First-principles data

When As-doped Al(111) (one substitutional dopant, site 4.7 Å below the surface) is calculated with r²SCAN+rVV10 on rescaled rev-vdW-DF2 geometries (remark: the same calculation in rev-vdW-DF2 missed its lab check on pure metals), the energy change on replacing one aluminum atom with arsenic drawn from gaseous AsH<sub>3</sub> less 3/2 H<sub>2</sub>, the removed atom going to solid aluminum is 0.01 eV.
We ran r²SCAN+rVV10 on rescaled rev-vdW-DF2 geometries on Sb substituting for one Ni atom at a depth of 4.0 Å in Ni/Si-terminated NiSi(111) (axis convention b < a < c) (remark: the same calculation in rev-vdW-DF2 missed its lab check on pure metals; metastable, as a structure with a displaced host atom lies over 1 eV lower) and found that its substitution energy of Sb for Ni (Sb referenced to gas-phase SbH<sub>3</sub> minus 3/2 H<sub>2</sub>, Ni to ferromagnetic bulk Ni) is 3.21 eV.
When Al-doped stepped Mo(321) (one dopant atom on the Mo site 0.7 Å below the surface) is calculated with rev-vdW-DF2 (remark: this method missed its lab check on pure metals), the E<sub>f</sub>(Al_Mo) with respect to solid Al and Mo is -1.28 eV and the E<sub>seg</sub> (vs. equivalent site 4.0 Å deep, negative when this site is preferred) is -0.80 eV.
When Pt replacing one Si atom at a depth of 3.5 Å in Ni-terminated δ-Ni<sub>2</sub>Si(100) (axis convention b < a < c) is calculated with rev-vdW-DF2 (remark: this method missed its lab check on pure metals; the clean slab may be magnetic), the E<sub>f</sub>(Pt_Si) with respect to solid Pt and Si is 2.10 eV.
When C_Ta in TaSi<sub>2</sub>(10-12) (Si-terminated, site depth 1.2 Å) (C moves off-site on relaxation) is calculated with rev-vdW-DF2 (remark: this method missed its lab check on pure metals; metastable, as the impurity lies lower away from the site), the ΔE<sub>f</sub>(C_Ta) vs. CH<sub>4</sub>(g) − 2 H<sub>2</sub>(g) and solid Ta is 4.61 eV.
When Al in place of one Si atom 4.4 Å below the Co/Si-terminated CoSi(100) surface is calculated with RPBE on rescaled rev-vdW-DF2 geometries (remark: the same calculation in rev-vdW-DF2 missed its lab check on pure metals; the clean slab may be magnetic), the E<sub>f</sub>(Al_Si) with respect to solid Al and Si is 0.05 eV.
We ran BEEF-vdW on rescaled rev-vdW-DF2 geometries on As replacing one Rh atom at a depth of 0.5 Å in Si-terminated RhSi(011) (MnP structure) (lattice constants ordered b < a < c, arsenic displaced from the site upon relaxation) (remark: the same calculation in rev-vdW-DF2 missed its lab check on pure metals; metastable, as the impurity lies lower away from the site) and found that its energy change on replacing one rhodium atom with arsenic drawn from gaseous AsH<sub>3</sub> less 3/2 H<sub>2</sub>, the removed atom going to solid rhodium is 1.00 eV.
We ran BEEF-vdW on rescaled rev-vdW-DF2 geometries on P-doped Ru(10-10) (one substitutional dopant, site 4.6 Å below the surface) (remark: the same calculation in rev-vdW-DF2 missed its lab check on pure metals) and found that its energy change on replacing one ruthenium atom with phosphorus drawn from gaseous PH<sub>3</sub> less 3/2 H<sub>2</sub>, the removed atom going to solid ruthenium is 0.40 eV.
When Ti substituting for one Al atom at a depth of 2.2 Å in Al/Rh-terminated RhAl(110) is calculated with BEEF-vdW on rescaled rev-vdW-DF2 geometries (remark: the same calculation in rev-vdW-DF2 missed its lab check on pure metals), the E<sub>f</sub>(Ti_Al) with respect to solid Ti and Al is 0.21 eV and the E<sub>seg</sub> (vs. equivalent site 4.3 Å deep, negative when this site is preferred) is -0.21 eV.
We ran r²SCAN+rVV10 on rescaled rev-vdW-DF2 geometries on N in place of one Si atom 4.6 Å below the Si/Ti-terminated C54-TiSi2(131) surface (axes a < b < c, N relaxes off the site) (remark: the same calculation in rev-vdW-DF2 missed its lab check on pure metals) and found that its energy change on replacing one silicon atom with nitrogen drawn from gaseous NH<sub>3</sub> less 3/2 H<sub>2</sub>, the removed atom going to solid silicon is 2.74 eV.
When Br in place of one Si atom in the top plane of the Si-terminated Mo3Si(110) surface (Br relaxes off the site) is calculated with BEEF-vdW on rescaled rev-vdW-DF2 geometries (remark: the same calculation in rev-vdW-DF2 missed its lab check on pure metals), the formation energy of substitutional Br on the Si site relative to HBr(g) − 1/2 H<sub>2</sub>(g) and Si(s) is 0.32 eV and the E<sub>seg</sub> (vs. equivalent site 3.2 Å deep, negative when this site is preferred) is -5.16 eV.
When the Si-terminated (112) slab of tetragonal MoSi<sub>2</sub> with Pt substituted at one Si site 2.5 Å below the surface is calculated with BEEF-vdW on rescaled rev-vdW-DF2 geometries (remark: the same calculation in rev-vdW-DF2 missed its lab check on pure metals), the E<sub>f</sub>(Pt_Si) with respect to solid Pt and Si is 1.70 eV and the E<sub>seg</sub> (vs. equivalent site 4.4 Å deep, negative when this site is preferred) is -0.56 eV.
When the Ru_Al defect 5.5 Å beneath the Al-terminated (110) surface of γ-TiAl ((hkl) based on the 4-atom cell) is calculated with rev-vdW-DF2 (remark: this method missed its lab check on pure metals), the E<sub>f</sub>(Ru_Al) with respect to solid Ru and Al is -0.18 eV.
When Sb-doped W(100) (one substitutional dopant, site 4.6 Å below the surface) is calculated with r²SCAN+rVV10 on rescaled rev-vdW-DF2 geometries (remark: the same calculation in rev-vdW-DF2 missed its lab check on pure metals), the energy change on replacing one tungsten atom with antimony drawn from gaseous SbH<sub>3</sub> less 3/2 H<sub>2</sub>, the removed atom going to solid tungsten is 1.16 eV.
When Hf in place of one Rh atom in the top plane of the stepped Rh(211) surface is calculated with r²SCAN+rVV10 on rescaled rev-vdW-DF2 geometries (remark: the same calculation in rev-vdW-DF2 missed its lab check on pure metals; the slab may have a lower magnetic state), the E<sub>f</sub>(Hf_Rh) with respect to solid Hf and Rh is -2.67 eV and the E<sub>seg</sub> (vs. equivalent site 4.5 Å deep, negative when this site is preferred) is -0.29 eV.
We ran rev-vdW-DF2 on Al in place of one Ir atom 0.7 Å below the stepped Ir(211) surface (remark: this method missed its lab check on pure metals) and found that its E<sub>f</sub>(Al_Ir) with respect to solid Al and Ir is -2.09 eV and its E<sub>seg</sub> (vs. equivalent site 4.6 Å deep, negative when this site is preferred) is -0.82 eV.
We ran r²SCAN+rVV10 on rescaled rev-vdW-DF2 geometries on substitutional C on one Si site 1.4 Å below the Si-terminated NiSi<sub>2</sub>(111) surface (C moves off-site on relaxation) (remark: the same calculation in rev-vdW-DF2 missed its lab check on pure metals; metastable, as a structure with a displaced host atom lies lower) and found that its ΔE<sub>f</sub>(C_Si) vs. CH<sub>4</sub>(g) − 2 H<sub>2</sub>(g) and solid Si is 5.13 eV.
When Sb_Ir in IrSi(011) (Si-terminated, site depth 0.6 Å) (lattice constants ordered b < a < c, antimony displaced from the site upon relaxation) is calculated with rev-vdW-DF2 (remark: this method missed its lab check on pure metals; metastable, as the impurity lies lower away from the site), the energy change on replacing one iridium atom with antimony drawn from gaseous SbH<sub>3</sub> less 3/2 H<sub>2</sub>, the removed atom going to solid iridium is -1.17 eV.
We ran r²SCAN+rVV10 on rescaled rev-vdW-DF2 geometries on O in place of one Al atom 4.4 Å below the Al/Ir-terminated IrAl(110) surface (O relaxes off the site) (remark: the same calculation in rev-vdW-DF2 missed its lab check on pure metals; a whole plane shifted sideways, so it may depend on the slab's size) and found that its formation energy of substitutional O on the Al site relative to H<sub>2</sub>O(g) − H<sub>2</sub>(g) and Al(s) is 6.07 eV.
We ran RPBE on rescaled rev-vdW-DF2 geometries on B_Nb in NbSi<sub>2</sub>(10-12) (Si-terminated, site depth 4.1 Å) (B moves off-site on relaxation) (remark: the same calculation in rev-vdW-DF2 missed its lab check on pure metals; metastable, as the impurity lies lower away from the site) and found that its energy change on replacing one niobium atom with boron drawn from gaseous BH<sub>3</sub> less 3/2 H<sub>2</sub>, the removed atom going to solid niobium is 3.99 eV.
We ran rev-vdW-DF2 on the NiAl(110) slab with one H atom substituted at the Ni site 2.1 Å below its Al/Ni-terminated surface (H sits at the side of the vacancy, whose formation is included) (remark: this method missed its lab check on pure metals) and found that its substitution energy (H taken from gaseous ½ H2, Ni returned to ferromagnetic solid Ni) is 1.36 eV and its E<sub>seg</sub> (vs. equivalent site 4.2 Å deep, negative when this site is preferred) is -0.05 eV.
When Mg-doped Pd(111) (one substitutional dopant, site 2.3 Å below the surface) is calculated with rev-vdW-DF2 (remark: this method missed its lab check on pure metals), the E<sub>f</sub>(Mg_Pd) with respect to solid Mg and Pd is -2.35 eV and the E<sub>seg</sub> (vs. equivalent site 4.5 Å deep, negative when this site is preferred) is -0.18 eV.
When substitutional Rh on the W site in amorphous W<sub>2</sub>N (averaged over sites) is calculated with RPBE on r²SCAN geometries (remark: not checked against measurements; a learned potential made the glass), the substitutional defect formation energy (bulk Rh and bulk W reservoirs) is -0.40 eV.
When substitutional Mo on the Zr site in amorphous ZrB<sub>2</sub> (averaged over sites) is calculated with RPBE on r²SCAN geometries (remark: not checked against measurements; a learned potential made the glass), the substitutional defect formation energy (bulk Mo and bulk Zr reservoirs) is 1.06 eV.
When substitutional Ni at the Cu site 1.0 Å below the Al-terminated θ-CuAl<sub>2</sub>(001) surface is calculated with BEEF-vdW on rescaled rev-vdW-DF2 geometries (remark: the same calculation in rev-vdW-DF2 missed its lab check on pure metals), the substitutional defect formation energy E<sub>f</sub> (μ_Ni from ferromagnetic bulk Ni, μ_Cu from bulk Cu) is -1.05 eV and the E<sub>seg</sub> (vs. equivalent site 3.5 Å deep, negative when this site is preferred) is -0.02 eV.
When Ge in place of one Cu atom in the top plane of the Cu(110) surface is calculated with RPBE on rescaled rev-vdW-DF2 geometries (remark: the same calculation in rev-vdW-DF2 missed its lab check on pure metals), the E<sub>f</sub>(Ge_Cu) with respect to solid Ge and Cu is -0.60 eV and the E<sub>seg</sub> (vs. equivalent site 3.7 Å deep, negative when this site is preferred) is -0.66 eV.
We ran BEEF-vdW on rescaled rev-vdW-DF2 geometries on Mg in place of one Si atom in the top plane of the Si-terminated CoSi2(111) surface (remark: the same calculation in rev-vdW-DF2 missed its lab check on pure metals; the thin clean slab is slightly more stable with its upper planes slid) and found that its E<sub>f</sub>(Mg_Si) with respect to solid Mg and Si is 0.43 eV and its E<sub>seg</sub> (vs. equivalent site 6.1 Å deep, negative when this site is preferred) is -0.78 eV.
When W_Si in ScSi(010) (Sc-terminated, site depth 5.4 Å) (axes c < a < b) is calculated with RPBE on rescaled rev-vdW-DF2 geometries (remark: the same calculation in rev-vdW-DF2 missed its lab check on pure metals; run without spin, though it may be magnetic), the E<sub>f</sub>(W_Si) with respect to solid W and Si is 3.62 eV.
We ran BEEF-vdW on rescaled rev-vdW-DF2 geometries on the Al<sub>3</sub>Sc(111) slab with one Ir atom substituted at the Sc site 0.2 Å below its Al/Sc-terminated surface (remark: the same calculation in rev-vdW-DF2 missed its lab check on pure metals) and found that its E<sub>f</sub>(Ir_Sc) with respect to solid Ir and Sc is 0.25 eV and its E<sub>seg</sub> (vs. equivalent site 4.9 Å deep, negative when this site is preferred) is -1.04 eV.
When Mo substituting for one Al atom at a depth of 2.1 Å in Al/Co-terminated CoAl(110) is calculated with BEEF-vdW on rescaled rev-vdW-DF2 geometries (remark: the same calculation in rev-vdW-DF2 missed its lab check on pure metals), the E<sub>f</sub>(Mo_Al) with respect to solid Mo and Al is 1.24 eV and the E<sub>seg</sub> (vs. equivalent site 4.1 Å deep, negative when this site is preferred) is -0.56 eV.
We ran rev-vdW-DF2 on the Si-terminated (112) slab of tetragonal WSi<sub>2</sub> with Pt substituted at one Si site 0.5 Å below the surface (remark: this method missed its lab check on pure metals) and found that its E<sub>f</sub>(Pt_Si) with respect to solid Pt and Si is -0.47 eV and its E<sub>seg</sub> (vs. equivalent site 4.4 Å deep, negative when this site is preferred) is -2.34 eV.
When the Zn_Al defect in the topmost plane of the Al-terminated (110) surface of Al<sub>3</sub>Ta is calculated with BEEF-vdW on rescaled rev-vdW-DF2 geometries (remark: the same calculation in rev-vdW-DF2 missed its lab check on pure metals), the E<sub>f</sub>(Zn_Al) with respect to solid Zn and Al is 0.13 eV and the E<sub>seg</sub> (vs. equivalent site 5.3 Å deep, negative when this site is preferred) is -0.35 eV.